m-ZrO2 (space group P21/c) with substitutional Y at 3.12% of cation sites and H at 1.56% of anion sites (zero pressure, one Zr31YO63H SQS) was studied in r2SCAN+rVV10, where its effective coordination number around Y equals 6.9, its average first-shell bond length of Y equals 2.244 Å, its effective coordination number around Zr equals 6.7, its average first-shell bond length of Zr equals 2.142 Å, its effective coordination number around O equals 3.4 and its average first-shell bond length of O equals 2.145 Å.